r²SCAN run on Cs2TeI4 [I4/mmm] finished: length of lattice vector a = 8.621 Å, length of lattice vector c = 10.18 Å
HISS run on tetragonal Ge1 Ni4 Zn3 [#139] finished: calculated energy gap = 0.0 eV
r²SCAN run on monoclinic Ir1 Nb1 (001) surface [#11], 9.8 Å film (remark: doubtful: it includes the strain energy of another functional's geometry) finished: surface energy σ = 2.3 J m-2
DFT-LDA run on triclinic Cs1 F7 H1 I1 [#2], point defect K_Cs, 1 in 4 finished: calculated largest gap near EF = 4.839 eV, calculated HOMO-LUMO energy gap ΔEHL = 4.839 eV
r²SCAN run on scheelite-type SrMoO4 [I41/a], Co substituting for Mo, 12.5% Co (remark: doubtful: the cell's symmetry or starting geometry may have kept it from a lower structure) finished: doped-site bond distance d_avg, averaged over the 4 nearest neighbours = 1.676 Å
r²SCAN run on Ag12Zn3Ga [P4/mmm], neutral Ag vacancy (site 1 of 5), 32-atom cell finished: N(E) within ~0.4 eV of EF = 0.270 states/eV per atom
GGA-PBEsol run on tetragonal Ga5 Mg2 [#139], neutral point defect V_Mg, 28-atom cell, Mg-rich (remark: doubtful) finished: E_form = 1.0 eV
GGA-PBEsol run on tetragonal Cr1 Pt6 Sb1 [#123], neutral point defect Cr_Sb, 32-atom cell finished: average nearest-neighbor outward relaxation at the defect site = -0.050 Å, maximum host-atom displacement Δr_max = 0.055 Å